Simulation summary

Rh in place of one Ti atom 5.1 Å below the Si/Ti-terminated TiSi(210) surface (axes b < c < a) was studied in BEEF-vdW on rescaled rev-vdW-DF2 geometries (remark: the same calculation in rev-vdW-DF2 missed its lab check on pure metals), where its substitution energy of Rh for Ti relative to bulk Rh and bulk Ti equals 1.13 eV.

Within RPBE on r2SCAN geometries, substitutional Bi on the Ti site in amorphous Ti42Si8N50 (mean over sites) (remark: not checked against measurements; a learned potential made the glass) is found to have a ΔE_sub, reference: bulk Bi, bulk Ti of 4.88 eV.

Ag in place of one Si atom 4.5 Å below the Si-terminated hexagonal MoSi2(10-11) surface was studied in RPBE on rescaled rev-vdW-DF2 geometries (remark: the same calculation in rev-vdW-DF2 missed its lab check on pure metals), where its substitution energy of Ag for Si relative to bulk Ag and bulk Si equals 2.59 eV.

Pd substituting for one Nb atom at a depth of 4.1 Å in Si-terminated NbSi2(10-12) was studied in r2SCAN+rVV10 on rescaled rev-vdW-DF2 geometries (remark: the same calculation in rev-vdW-DF2 missed its lab check on pure metals), where its substitution energy of Pd for Nb relative to bulk Pd and bulk Nb equals 1.98 eV.

Within rev-vdW-DF2, Rh in place of one Mo atom 2.3 Å below the stepped Mo(321) surface (remark: this method missed its lab check on pure metals) is found to have a substitution energy of Rh for Mo relative to bulk Rh and bulk Mo of 0.82 eV and a solute segregation energy (zero at the corresponding site 4.0 Å deep, negative where this site is more stable) of 0.35 eV.

substitutional Ga at the Si site 3.3 Å below the Ni/Si-terminated NiSi(010) surface (axes b < a < c) was studied in r2SCAN+rVV10 on rescaled rev-vdW-DF2 geometries (remark: the same calculation in rev-vdW-DF2 missed its lab check on pure metals), where its Ga-on-Si defect formation energy E_f (chemical potentials: gas-phase GaH3 − 3/2 H2 for Ga, elemental solid for Si) equals -1.32 eV and its solute segregation energy (zero at the corresponding site 5.0 Å deep, negative where this site is more stable) equals -0.04 eV.

As_Ti defect at a depth of 4.5 Å in Si-terminated C49-TiSi2(021) (axes a < c < b, As relaxes off the site) was studied in BEEF-vdW on rescaled rev-vdW-DF2 geometries (remark: the same calculation in rev-vdW-DF2 missed its lab check on pure metals; the real surface would probably be partly covered by its own adatoms; metastable, as a structure with a displaced host atom lies lower), where its As-on-Ti defect formation energy E_f (chemical potentials: gas-phase AsH3 − 3/2 H2 for As, elemental solid for Ti) equals 3.85 eV.

Ga substituted for one N atom 2.1 Å below the TiN(100) surface was studied in rev-vdW-DF2 (remark: this method missed its lab check on pure metals; run without spin, though it may be magnetic), where its E_f(Ga_N), Ga reference GaH3(g) − 3/2 H2, removed N to NH3(g) − 3/2 H2 equals 4.86 eV and its solute segregation energy (zero at the corresponding site 4.3 Å deep, negative where this site is more stable) equals -0.29 eV.